Compound	Space group	System	Functional	Remark	Result
rock-salt cesium chloride	-	sulfur on the chlorine site, 1-in-16 replacement	LDA	-	net spin magnetisation per cell 1 μB; maximum site-projected spin moment 0.938 μB
TiNiTaCo6Al3	Pmm2	-	PBEsol	doubtful: the cell and its end members may not have kept one structure	mixing energy relative to Ti2TaCo6Al3 and Ni2TaCo6Al3 in the Pmm2 structure -13.36 meV/atom
chalcopyrite copper indium telluride	-	(110) surface plane, 4.4-Å-thick slab	MACE-MPA-0 (machine-learned potential)	-	surface energy γ 0.26 J/m2
Li3Cd	#225	(110) surface plane, 11.6-Å-thick slab	PBEsol	-	surface energy γ 0.65 J/m2
Pt2TeSe3	P2/m	-	LDA	-	formation energy -0.30 eV per atom
ordered Mg0.6Zn0.4O	#12	-	PBE+U	-	theoretical electronic band gap 2.81 eV
Al2NP	#21	sulfur on the phosphorus site, (110) biaxial strain ε_∥ = +0.8% (ordered-cell indexing), 1 of 8 sublattice sites	PBE	-	ΔE_sub -1.23 eV
WZr3S2Se6	P3m1	-	rVV10	-	mean density of states in a window of roughly ±0.4 eV centred on E_F 0.246 states/eV per atom